Task: estimate the r2SCAN ΔSCF on r2SCAN+rVV10 geometries result for a surface Ta atom (bonded to H and 3 N, and to O and C of the adsorbate; level with the adsorbate-free surface's top heavy atom) beside reacted acetic acid (split into C2H3O (on Ta), O (on Ta) and H (on Ta)) on bare θ-TaN(0001), ending in Ta (coverage 1.12 × 10¹⁴ cm⁻²) (remark: its lab check passed, but had no case like this; the surface is metastable, as it has a lower form; other products may be lower).
Answer: core-level Ta 4f7/2 binding-energy shift (relative to the substrate's own line) -0.49 eV, initial-state part of the Ta 4f7/2 shift (relative to the substrate's own line) -0.10 eV and final-state (screening) part of the Ta 4f7/2 shift (relative to the substrate's own line) -0.39 eV